Calculated properties

LaIr3 in R-3m, (10-11) surface, ending in Ir over La by r2SCAN → work function φ 3.43 eV
Ba3Ge2N2 (100) in P21/m, monoclinic, terminated by Ge over Ba by r2SCAN+rVV10 → work function φ 2.74 eV
Hf3ZrGa2 in Fmm2, (001) surface, ending in 2 Hf over Zr by r2SCAN → work function φ 3.57 eV
ordered W0.5Mo0.5 (100) in P4/nmm, tetragonal, terminated by WMo over WMo by r2SCAN → work function φ 4.72 eV
CrIr3 (110) in Pm-3m, cubic, terminated by a half layer of Ir over CrIr by r2SCAN → work function φ 4.75 eV
gamma-Nb4N3 (101) in I4/mmm, tetragonal, terminated by Nb over NbN by r2SCAN → work function φ 3.34 eV
Sr4BiO6 (01-12) in R-3c, rhombohedral, terminated by a half layer of Bi over O by r2SCAN → work function φ 3.54 eV
Ce3Al4Si6 (0001) in P-3m1, trigonal, terminated by Al over Si and Ce by r2SCAN → work function φ 4.23 eV
Sc8CoNi2 (010) in C2/m, monoclinic, terminated by Sc8CoNi2 over Sc8CoNi2 by r2SCAN → work function φ 3.51 eV
NiTi3S6 (10-10) in R-3, rhombohedral, terminated by NiTi3S6 over NiTi3S6 by r2SCAN → work function φ 5.09 eV
Nb2GaC MAX phase in P63/mmc, (10-11) surface, ending in half a plane of C over Ga by r2SCAN → work function φ 4.28 eV
Heusler Ni2TiGa in Fm-3m, (111) surface, ending in half a plane of Ni over Ti by r2SCAN → work function φ 3.93 eV